DFT results

1. tetragonal K$_2$SnBrClI$_4$ (I4mm, No. 107): PBEsol lowest optical phonon at the zone centre (negative if imaginary) -38.09 cm⁻¹
2. CuAu-ordered AlInAs2 (P-4m2), +0.8% uniaxial strain along [110]: PBEsol lowest optical phonon at the zone centre (negative if imaginary) 68.17 cm⁻¹
3. hexagonal ordered PdSe$_{0.5}$Te$_{0.5}$ (P$\bar{6}$m2, No. 187), -2% biaxial strain parallel to (0001): PBE lowest optical phonon at the zone centre (negative if imaginary) 86.82 cm⁻¹
4. cubic CuIn$_5$Se$_8$ (F$\bar{4}$3m, No. 216): r2SCAN lowest optical phonon at the zone centre (negative if imaginary) 39.43 cm⁻¹
5. hexagonal diamond silicon (P6$_3$/mmc, No. 194), -1.5% biaxial strain parallel to (0001): modified Tersoff (force field) lowest optical phonon at the zone centre (negative if imaginary) 188.1 cm⁻¹
6. tetragonal ordered GaP$_{0.5}$As$_{0.5}$ (P$\bar{4}$m2, No. 115), in the In$_2$PAs lattice: PBEsol lowest optical phonon at the zone centre (negative if imaginary) 90.61 cm⁻¹
7. orthorhombic MnPtPdNi (Pmmm, No. 47): PET-OMat-S (machine-learned potential) lowest optical phonon at the zone centre (negative if imaginary) 119.7 cm⁻¹
8. InGa4Al3Sb8 (R3m): PET-MAD-S 1.6 (machine-learned potential) lowest optical phonon at the zone centre (negative if imaginary) 22.09 cm⁻¹